crystal & space group & case & functional & remark & result \\
\hline
TaTi & P4/nmm & -1.5% biaxial strain in the (100) plane & SCAN & - & mean atomic volume 17.1 Å3/atom \\
VAg$_3$SSe$_3$ & R3m & - & GGA-PBEsol & doubtful & ε(0) 7.5 \\
ZrUCsTe$_5$ & Pmma & +0.75% shear strain between [001] and [010] & r2SCAN meta-GGA & - & density of states within about 0.4 eV of the Fermi energy 0.527 states/eV per atom; spin polarisation in the vicinity of the Fermi level 49.58 %; largest single-site spin moment (m$_{max}$) 2.281 μB; E$_{strained}$ − E$_{unstrained}$ 0.044 meV atom⁻¹; shear stress τ 0.051 GPa \\
sodium dimolybdate (Na$_2$Mo$_2$O$_7$) & P$\bar{1}$ & - & GGA-PBEsol & without LO-TO splitting & maximum zone-center phonon frequency (no LO-TO splitting) 969 cm-1 \\
GaHg$_2$AgSe$_2$S$_2$ & P1 & - & r2SCAN meta-GGA & - & average electron effective mass 0.05 m0 \\
OsNi6Cu & P4/mmm & - & OFR2 & - & density of states within about 0.2 eV of the Fermi energy 1.252 states/eV per atom \\
TiHfGe & P4/nmm & +3% biaxial strain in the (110) plane & r2SCAN meta-GGA & - & length of lattice vector a 3.820 Å; c 7.563 Å; ρ 9.007 g/cm³; mean nearest-neighbor separation 2.708 Å; minimum first-shell distance around Hf 2.742 Å; maximum first-shell bond length around hafnium 2.864 Å \\
Sc$_4$Te$_3$Se & Cmmm & +2.4% uniaxial strain along [100], other dimensions held & r2SCAN meta-GGA & - & mean nearest-neighbor separation 2.807 Å; minimum first-shell distance around Sc 2.670 Å; maximum first-shell bond length around scandium 3.135 Å \\
LiAlSe2 & I-42d & ε = -2.4% along [100], all other strain components zero & SCAN & - & average electron effective mass 0.39 m0 \\
Al$_5$W$_2$Ta & P4/mmm & - & TPSS & - & theoretical bandgap 0.00 eV \\
selenium(IV) oxide (SeO$_2$) & P4$_2$/mbc & -3.6% uniaxial strain along [100] & M11-L & - & theoretical minimum direct energy gap 4.382 eV \\
CaLuSeS & P4mm & - & GGA-PBEsol & - & mean atomic volume 21.4 Å3/atom \\
Ba3V2O8 & R-3m & - & r2SCAN meta-GGA & - & average electron effective mass 2.17 m0 \\
Ru$_3$HfC & Pm$\bar{3}$m & +1.6% biaxial strain in the (110) plane & r2SCAN meta-GGA & - & mean atomic volume 13.7 Å3/atom \\
Ca4Zr3O10 & I4/mmm & at 4 GPa & r2SCAN meta-GGA & - & theoretical bandgap 3.72 eV \\
Mg2SnZnO4 & P2/m & at 4 GPa & r2SCAN meta-GGA & - & mean atomic volume 11.1 Å3/atom \\